{"compound": "YPd4Sb2", "space_group": "P42/mnm", "system": "(001) surface, 4.3 Å film", "method": "r²SCAN", "average nearest-neighbor distance ⟨dNN⟩ [angstrom]": 2.639, "film thickness t from the outermost nuclear positions [angstrom]": 3.085, "smallest interatomic separation [angstrom]": 2.600}
{"compound": "AuBa2P(11-20) slab", "space_group": "R-3m", "system": "18.5 Å film", "method": "HSEsol+SOC", "electron affinity [eV]": 2.7}
{"compound": "alpha-CV2(110) slab", "system": "10.6 Å film", "method": "HSEsol", "DOS within ~0.2 eV of EF [states/eV per atom]": 0.364}
{"compound": "cubic dimagnesium silicide", "method": "HSE", "calculated band-gap energy [eV]": 0.6, "lab value": "band gap = 0.77 eV (antifluorite, 0 K, indirect)"}
{"compound": "PbTe2", "space_group": "Pnnm", "method": "HSE", "calculated band-gap energy [eV]": 0.8}
{"compound": "Cd4Zn2STe5", "space_group": "P1", "method": "DD-RSH-CAM", "calculated maximum gap around the Fermi energy [eV]": 1.746, "calculated E_LUMO − E_HOMO [eV]": 1.746}
{"compound": "Sc6Al2N", "space_group": "Fm-3m", "system": "neutral Sc vacancy, 36-atom cell", "method": "r²SCAN", "average nearest-neighbor outward relaxation at the defect site [angstrom]": 0.100, "maximum atomic displacement in the host lattice [angstrom]": 0.133}
{"compound": "rhombohedral polonium(10-10) slab", "system": "8.2 Å film", "method": "HSE", "remark": "doubtful: it includes the strain energy of another functional's geometry", "surface energy per unit area [J/m²]": 0.2}
{"compound": "titanium orthosilicate (TiSiO4)", "space_group": "P-421m", "system": "(100) face, 6.6 Å film", "method": "HSE12", "valence band maximum below the vacuum level [eV]": 9.2}
{"compound": "stannite SnHgCu2Te4", "system": "substitutional Na impurity at the Hg site (Na_Hg), 1 in 4", "method": "r²SCAN", "substitution energy E_sub [eV]": -0.9}
{"compound": "CoIrTiGe", "space_group": "I-4m2", "system": "neutral antisite Ti on the Ge sublattice (Ti_Ge), 32-atom cell, from the pure elements", "method": "r²SCAN", "defect formation enthalpy ΔHf [eV]": -0.2}
{"compound": "Ga2SiS", "space_group": "I-42d", "method": "MACE-MPA-0 (machine-learned potential)", "compression modulus [GPa]": 63}
{"compound": "CoRhRuMo", "space_group": "Pm", "system": "neutral Ru-site vacancy (V_Ru) (next to 2 Co, 4 Mo, 4 Rh and 2 Ru), 32-atom cell, from the pure elements", "method": "GGA-PBEsol", "remark": "doubtful: the cells may be in different spin or electronic states, so their differences needn't come from the stated change", "defect formation enthalpy ΔHf [eV]": 2.6}
{"compound": "ZnAuY2", "space_group": "Fm-3m", "method": "r²SCAN", "DOS within ~0.2 eV of EF [states/eV per atom]": 0.609}
{"compound": "InCuMg2S4(100) slab", "space_group": "I-42m", "system": "8.4 Å film", "method": "r²SCAN+D4", "electron affinity [eV]": 3.7}
{"compound": "Mn3Ta2Ge", "space_group": "R-3m", "system": "substitutional Hf impurity at the Ta site (Hf_Ta), 1 in 8", "method": "r²SCAN", "substitution energy E_sub [eV]": -0.2}